First-principles data

r²SCAN with HSE06 band edges predicts that C on Ga's site in CuAu-ordered GaAlAs2 (space group P-4m2) (an ordered alloy) (remark: such peaks were too low in GaN; this method missed its lab check on levels) has a vertical emission energy for radiative hole capture by the 0 state of 1.00 eV.

r²SCAN with HSE06 band edges + a polaron self-interaction correction gives a substitutional B impurity at the Dy site in bixbyite dysprosium sesquioxide (substitutional site 8a, coordination number 6 with O ligands, mean bond length at the site 2.28 Å) (remark: such peaks were too low in GaN) an E_em (radiative e⁻ capture, initial charge +1) of 3.04 eV.

r²SCAN with HSE06 band edges predicts that cobalt at an interstitial site (Co_i) in bixbyite indium sesquioxide (space group Ia-3, #206) (remark: a lower state may be missing; such peaks were too low in GaN) has a vertical emission energy for radiative hole capture by the +1 state of 1.55 eV.

r²SCAN with HSE06 band edges predicts that silicon at an interstitial site (Si_i) in B4C (tetraboron carbide) (space group Cm, #8) (remark: a lower state may be missing; the guest may have taken a host atom's site; such peaks were too low in GaN) has a vertical emission energy for radiative hole capture by the -1 state of 1.83 eV.

r²SCAN with HSE06 band edges predicts that a molybdenum atom occupying a niobium lattice site (MoNb) in ferroelectric lithium metaniobate (space group R3c, #161) (remark: a charge may not be stable; such peaks were too low in GaN) has a vertical emission energy for radiative hole capture by the 0 state of 2.73 eV.

r²SCAN with HSE06 band edges gives a silicon atom occupying a nitrogen lattice site (SiN) in ordered Sc0.125Al0.875N (space group Cm, #8) (atomically ordered alloy, substitution at the 2a Wyckoff site, 4 neighbouring Al atoms, average site–Al distance 1.94 Å) (remark: such peaks were too low in GaN; this method missed its lab check on levels) a vertical emission energy for radiative hole capture by the -1 state of 2.20 eV.

r²SCAN with HSE06 band edges + a polaron self-interaction correction predicts that a barium atom occupying an aluminum lattice site (BaAl) in wurtzite aluminium nitride (remark: such peaks were too low in GaN; this method missed its lab check on levels) has an E_em (radiative e⁻ capture, initial charge 0) of 2.99 eV.

r²SCAN with HSE06 band edges + a polaron self-interaction correction gives In on Zr's site in ZrO2 (space group Pca21) (remark: a charge may not be stable; such peaks were too low in GaN; this method missed its lab check on levels) an E_em (radiative e⁻ capture, initial charge 0) of 3.63 eV.

r²SCAN+rVV10 with HSE06 band edges gives a germanium atom occupying a zinc lattice site (GeZn) in cubic zinc telluride (remark: such peaks were too low in GaN) an E_em (radiative e⁻ capture, initial charge +1) of 1.20 eV.

r²SCAN with HSE06 band edges gives a germanium atom occupying an aluminum lattice site (GeAl) in rhombohedral aluminum trifluoride (remark: such peaks were too low in GaN; this method missed its lab check on levels) a vertical emission energy for radiative hole capture by the -1 state of 4.29 eV.

r²SCAN with HSE06 band edges gives Si on O's site in HfO2 (space group Pca21) (on the 4a site with 3 Hf + 1 O neighbours at a mean 2.21 Å) (remark: such peaks were too low in GaN) a vertical emission energy for radiative hole capture by the +2 state of 2.06 eV.

r²SCAN+rVV10 with HSE06 band edges predicts that ruthenium at an interstitial site (Ru_i) in GeAsSe (space group Pnna, #52) (remark: a lower state may be missing; such peaks were too low in GaN) has an E_em (radiative e⁻ capture, initial charge +1) of 1.13 eV.

r²SCAN with HSE06 band edges gives an indium atom occupying an aluminum lattice site (InAl) in normal spinel magnesium aluminium oxide (remark: may be too deep; such peaks were too low in GaN) a vertical emission energy for radiative hole capture by the -2 state of 4.92 eV.

r²SCAN with HSE06 band edges predicts that a lanthanum atom occupying a silicon lattice site (LaSi) in 4H-carborundum (Wyckoff 2a site, 4-fold coordinated by C, mean neighbour distance 1.88 Å) (remark: such peaks were too low in GaN; this method missed its lab check on levels) has an E_em (radiative e⁻ capture, initial charge 0) of 1.42 eV.

r²SCAN+rVV10 with HSE06 band edges gives C on Mo's site in 3R-MoS2 (space group R3m) (remark: such peaks were too low in GaN) an E_em (radiative e⁻ capture, initial charge 0) of 0.79 eV.

r²SCAN+rVV10 with HSE06 band edges predicts that a rhodium atom occupying a tungsten lattice site (RhW) in 2H-tungsten(IV) selenide (remark: such peaks were too low in GaN) has a vertical emission energy for radiative hole capture by the -1 state of 0.70 eV.

r²SCAN+rVV10 with HSE06 band edges predicts that a molybdenum atom occupying a gallium lattice site (MoGa) in zinc-blende gallium(III) antimonide (remark: an unsure finite-size correction; such peaks were too low in GaN) has an E_em (radiative e⁻ capture, initial charge +1) of 0.32 eV.

r²SCAN with HSE06 band edges + a polaron self-interaction correction gives interstitial Ru in wurtzite GaN (space group P63mc) (remark: a lower state may be missing; a charge may not be stable; such peaks were too low in GaN) a vertical emission energy for radiative hole capture by the +1 state of 1.61 eV.

r²SCAN+rVV10 with HSE06 band edges gives a vanadium atom occupying a cadmium lattice site in sphalerite-type cadmium(II) telluride (remark: such peaks were too low in GaN; this method missed its lab check on levels) a vertical emission energy for radiative hole capture by the 0 state of 0.63 eV.

r²SCAN+rVV10 with HSE06 band edges gives a tin atom occupying a molybdenum lattice site (SnMo) in 2H-molybdenum(IV) selenide (remark: such peaks were too low in GaN) an E_em (radiative e⁻ capture, initial charge 0) of 0.80 eV.

r²SCAN with HSE06 band edges + a polaron self-interaction correction gives a gallium atom occupying a hafnium lattice site (GaHf) in HfSiO4 (hafnium(IV) silicate) (space group I41/amd, #141) (remark: a charge may not be stable; such peaks were too low in GaN; this method missed its lab check on levels) an E_em (radiative e⁻ capture, initial charge 0) of 4.72 eV.

r²SCAN+rVV10 with HSE06 band edges + a polaron self-interaction correction predicts that a lead atom occupying a boron lattice site (PbB) in h-boron nitride (space group P63/mmc, #194) (remark: such peaks were too low in GaN; this method missed its lab check on levels) has an E_em (radiative e⁻ capture, initial charge 0) of 2.70 eV.

r²SCAN with HSE06 band edges + a polaron self-interaction correction gives Na on In's site in InAl7N8 (space group Cm) (an ordered alloy) (remark: an unsure finite-size correction; such peaks were too low in GaN) an E_em (radiative e⁻ capture, initial charge -1) of 1.59 eV.

r²SCAN+rVV10 with HSE06 band edges + a polaron self-interaction correction predicts that a ruthenium atom occupying an indium lattice site (RuIn) in ordered In0.75Al0.25As (space group P-43m, #215) (chemically ordered alloy) (remark: such peaks were too low in GaN) has a vertical emission energy for radiative hole capture by the 0 state of 0.56 eV.

r²SCAN with HSE06 band edges + a polaron self-interaction correction predicts that a boron atom occupying a silicon lattice site (BSi) in alpha-trisilicon tetranitride (Wyckoff position 6c, coordinated by 4 N at an average distance of 1.73 Å) (remark: such peaks were too low in GaN; this method missed its lab check on levels) has an E_em (radiative e⁻ capture, initial charge 0) of 4.09 eV.

r²SCAN with HSE06 band edges gives interstitial Ta in alpha-Al2O3 (space group R-3c) (remark: a lower state may be missing; the guest may have taken a host atom's site; an unsure finite-size correction; such peaks were too low in GaN) a vertical emission energy for radiative hole capture by the +3 state of 2.35 eV.

r²SCAN with HSE06 band edges + a polaron self-interaction correction gives a zirconium atom occupying a cadmium lattice site (ZrCd) in zinc-blende cadmium(II) sulfide (remark: such peaks were too low in GaN) a vertical emission energy for radiative hole capture by the +1 state of 1.42 eV.

r²SCAN with HSE06 band edges predicts that a lanthanum substitutional (LaC) in C (carbon) (space group Fd-3m, #227) (remark: not converged with the cell's size; such peaks were too low in GaN; this method missed its lab check on levels) has a vertical emission energy for radiative hole capture by the -1 state of 2.51 eV.

r²SCAN with HSE06 band edges gives Cr on Al's site in zinc-blende AlAs (space group F-43m) (remark: such peaks were too low in GaN; this method missed its lab check on levels) a vertical emission energy for radiative hole capture by the -1 state of 1.15 eV.

r²SCAN with HSE06 band edges gives a tin atom occupying an yttrium lattice site (SnY) in bixbyite yttrium(III) oxide (Wyckoff 8a site, 6-fold coordinated by O, mean neighbour distance 2.28 Å) (remark: such peaks were too low in GaN; this method missed its lab check on levels) a vertical emission energy for radiative hole capture by the -1 state of 2.34 eV.

r²SCAN with HSE06 band edges gives a silicon atom occupying a nitrogen lattice site (SiN) in YAl3N4 (space group Cm, #8) (atomically ordered alloy, substitution at the 2a Wyckoff site, 4 neighbouring Al atoms, average site–Al distance 2.02 Å) (remark: a lower state may be missing; such peaks were too low in GaN; this method missed its lab check on levels) a vertical emission energy for radiative hole capture by the -1 state of 1.54 eV.

r²SCAN with HSE06 band edges + a polaron self-interaction correction gives a potassium atom occupying a gallium lattice site (KGa) in beta-gallia (space group C2/m, #12) (Wyckoff letter i, multiplicity 4, bonded to 6 O, mean bond length 2.00 Å) (remark: a lower state may be missing; such peaks were too low in GaN) an E_em (radiative e⁻ capture, initial charge -1) of 1.01 eV.